Computed values

ωB97M-V//ωB97X-D3(BJ) predicts that gaseous Sn(NCO)4 (name: tetrakis(isocyanato)tin) has a tin 5s content of the orbital containing the added electron in the relaxed negative ion of 32 %, a tin 5p content of the orbital containing the added electron in the relaxed negative ion of 25 %, a nitrogen 2p content of the orbital containing the added electron in the relaxed negative ion of 19 %, an oxygen 2p content of the orbital containing the added electron in the relaxed negative ion of 10 %, a carbon 2p content of the orbital containing the added electron in the relaxed negative ion of 6 % and a nitrogen 2s content of the orbital containing the added electron in the relaxed negative ion of 5 %.
ωB97M-V//ωB97X-D3(BJ) gives gaseous SnF3(OH) (name: trifluoro(hydroxo)tin) a tin 5s content of the orbital containing the added electron in the relaxed negative ion of 40 %, a fluorine 2p content of the orbital containing the added electron in the relaxed negative ion of 26 %, a tin 5p content of the orbital containing the added electron in the relaxed negative ion of 20 %, an oxygen 2p content of the orbital containing the added electron in the relaxed negative ion of 6 %, an excess-electron MO fraction outside the free atoms' occupied AO shells (optimized anion) of 5 % and a root-mean-square (RMS) radius of the orbital occupied by the extra electron in the geometry-optimized anion of 1.8 Å.
ωB97M-V//ωB97X-D3(BJ) predicts that gaseous SnCpCl3 (name: trichloro(cyclopentadienyl)tin) has a tin 5s content of the orbital containing the added electron in the relaxed negative ion of 30 %, a carbon 2p content of the orbital containing the added electron in the relaxed negative ion of 29 %, a chlorine 3p content of the orbital containing the added electron in the relaxed negative ion of 23 %, a tin 5p content of the orbital containing the added electron in the relaxed negative ion of 13 % and a root-mean-square (RMS) radius of the orbital occupied by the extra electron in the geometry-optimized anion of 2.4 Å.